First-principles data

When a Zn atom (bonded to 4 O; 3.78 Å from the defect) at an O vacancy holding two H (charge 0; as two H on metals; the missing O was bonded to 1 In and 3 Zn; nearest metals Zn at 1.9 Å, Zn at 2.0 Å, In at 2.1 Å, Zn at 2.7 Å and Zn at 2.9 Å) in amorphous oxide of In and Zn in the atomic ratio 1:2 is calculated with HSE06 on r2SCAN geometries (remark: such values missed their lab check; a learned potential made the glass), the quadrupole coupling C_Q of ⁶⁷Zn is 22.2 MHz. We ran r2SCAN-D4//ωB97X-D3(BJ) on the gas-phase proton-transfer reaction Rh(CH2CHCH2)(CO)2 + HBr → RhBr(CO)2 + CH3CHCH2 (remark: the same calculation in ωB97M-V missed its lab check on transition metals' reaction enthalpies) and found that its reaction enthalpy at 298 K is 13.5 kJ/mol. When the prereaction complex for gas-phase formation of WO(CH3O)3Cl and HCl from WO(CH3O)2Cl2 and CH3OH by protonolysis (S = 0) is calculated with PBE0-D3(BJ)//ωB97X-D3(BJ) (remark: not checked against measurements), the enthalpy at 298 K relative to the separated reactants is -48.4 kJ/mol. When the ligand transfer F* + AlCl2(CH3) → Cl* + AlFCl(CH3), which hands Cl to a top Al atom (originally bonded to 2 O and 2 F) on fluorinated α-Al2O3(0001) with 10.2 F/nm² (1.37 nm² surface cell) is calculated with HSE06-D3(BJ)//r2SCAN+rVV10 (remark: r2SCAN+rVV10 missed its lab check on barriers; a higher saddle may lie on the way; a lower path may exist; a more strongly bound state lies off this path; the starting site has a lower form), the overall barrier (largest rise from any state to a later one, desorption included) is 1.61 eV. We ran binary-encounter-Bethe (BEB) theory on G0W0 levels//ωB97X-D3(BJ) on gaseous MnH2 (name: manganese dihydride) (remark: not checked against measurements) and found that its peak total electron-impact ionization cross section is 4.93 Å² and its electron energy at the peak of the ionization cross section is 68 eV. We ran harmonic transition-state theory on r2SCAN+rVV10//rev-vdW-DF2 on the surface reaction SiH2Br2(a) → SiHBr2(a) + H(a) on the Si termination of HfSi(210) (unit cell axes b < c < a) (remark: the same calculation in rev-vdW-DF2 missed its lab check on barriers; it probably has a faster way to split) and found that its log10 of the forward rate constant in s⁻¹ (200 °C) is 9.0, its log10 of the forward rate constant in s⁻¹ (300 °C) is 9.7, its log10 of the forward rate constant in s⁻¹ (400 °C) is 10.2, its log10 of the backward rate constant in s⁻¹ (300 °C, per site at unit coverages) is 8.2 and its log10 of the reaction probability per collision from the gas (300 °C) is 0.0. We ran HSE06 on Pb at the Al position in ordered In0.75Al0.25As (P-43m) (ordered alloy) (remark: a further charge may be stable; this method missed its lab check) and found that its highest stable charge is 1 e and its lowest stable charge is 0.00 e. We ran HSE06 on an O vacancy near the interface of HfO2 on GaN(0001) (2.1 Å into the amorphous HfO2 from interface 2, the N face, (000-1), of GaN against HfO2, at a site bonded to 3 Hf) (remark: one site in one model) and found that its net spin moment (charge state +1) is 1 μB, its shortest distance across the vacancy, Hf-Hf (charge state +1) is 3.35 Å and its largest Hirshfeld spin of one atom, on Hf (charge state +1) is 0.32 μB.